First-principles data

[r²SCAN+SOC] tetragonal Pb2SnTiO6 [P4mm], neutral Pb vacancy, 40-atom simulation cell, with respect to the elemental phases (remark: doubtful: it includes the strain energy of another functional's geometry): formation energy = 4.55 eV
[MACE-MPA-0 (machine-learned potential)] orthorhombic BST50 (BaSrTi2O6) [Imm2]: energy of mixing from BaTiO3 and SrTiO3 in the Amm2 structure = 7.947 meV/atom